Formula, Space group, Case, Method, Average distance from each atom to its closest neighbor [Å], z_max − z_min of the slab's atomic positions [Å], Minimum distance between any two atoms [Å]
ScPtAl, Pnma, "(001) surface, 3.8 Å film", r2SCAN, 2.477, 2.515, 2.476